DFT results

Task: estimate the ωB97M-V with measured sublimation enthalpies result for the net reaction MoI4(gas) + 2 CH3OH(gas) → Mo(solid) + 2 HCHO(gas) + 4 HI(gas) (remark: this method missed its lab check).
Answer: 298 K reaction enthalpy 1.64 eV